Calculated properties

trigonal CsLiAg2Te2 [P-3m1]
functional: DFT (LDA)
remark: doubtful: it includes the strain energy of another functional's geometry
enthalpy of formation: -0.6 eV per atom

orthorhombic TaTi2MoP4 [Pmm2]
functional: DFT (LDA)
enthalpy of formation: -1.0 eV per atom

Hg4SiGe3 [Pmm2]
functional: DFT-PBEsol
enthalpy of formation: 0.2 eV per atom

ZnPbF6 [R-3]
functional: PET-MAD-S 1.6 (machine-learned potential)
enthalpy of formation: -2.3 eV per atom

In3AlP2As2 [Pmm2]
functional: DFT-r2SCAN
enthalpy of formation: -0.4 eV per atom

monoclinic LaAuTe2 [C2/m]
functional: DFT-PBEsol
enthalpy of formation: -0.9 eV per atom

tetragonal TiNbVBi [I4/mmm]
functional: AM05
remark: doubtful: it includes the strain energy of another functional's geometry
enthalpy of formation: 0.1 eV per atom

orthorhombic Mg3Hg2O5 [Immm]
functional: DFT-PBEsol
enthalpy of formation: -1.7 eV per atom

trigonal Na3Ta2BiO9 [P-3m1]
functional: SCAN+rVV10
enthalpy of formation: -2.3 eV per atom

La3HfSc2Ga6 [Cmmm]
functional: vdW-DF2
enthalpy of formation: -0.4 eV per atom

monoclinic sodium bismuth sulfide (NaBiS2) [Pm]
functional: DFT-PBEsol
enthalpy of formation: -0.7 eV per atom

monoclinic Zn2HgBiI3 [Pm]
functional: DFT-HSE06
enthalpy of formation: -0.4 eV per atom

rhombohedral KLiSe6At2 [R3]
functional: PET-MAD-S 1.6 (machine-learned potential)
enthalpy of formation: -0.3 eV per atom

tetragonal Sc4In2C [I4/mmm]
functional: DFT (LDA)
remark: doubtful: it includes the strain energy of another functional's geometry
enthalpy of formation: -0.5 eV per atom

monoclinic Pt3TeS5 [Cm]
functional: SCAN+rVV10
enthalpy of formation: -0.5 eV per atom

tetragonal ZnCdHg2Te4 [P-42m]
functional: PET-OMAD-S+D3(BJ) (machine-learned potential)
enthalpy of formation: -0.2 eV per atom

cubic TiPtSi [F-43m]
functional: RPA@r²SCAN
enthalpy of formation: -0.9 eV per atom

orthorhombic MgHgZnS3 [Pmm2]
functional: DFT (LDA)
remark: doubtful: it includes the strain energy of another functional's geometry
enthalpy of formation: -0.9 eV per atom

rhombohedral CdIn2SiO6 [R3]
functional: WC
remark: doubtful: it includes the strain energy of another functional's geometry
enthalpy of formation: -1.8 eV per atom

tetragonal sodium bismuth titanate (NaBiTi2O6) [P4mm]
functional: DFT-PBEsol
enthalpy of formation: -2.5 eV per atom

Na4Ba3SrAs4 [P-43m]
functional: r²SCAN+SOC
enthalpy of formation: -1.0 eV per atom

rhombohedral Pb5Se4Te [R-3m]
functional: DFT-HSE06
enthalpy of formation: -0.6 eV per atom

tetragonal SbTe [I4/mmm]
functional: PET-OMat-S (machine-learned potential)
enthalpy of formation: 0.0 eV per atom

hexagonal YPt2Ga3 [P6/mmm]
functional: DFT-HSE06
remark: doubtful: it includes the strain energy of another functional's geometry
enthalpy of formation: -1.0 eV per atom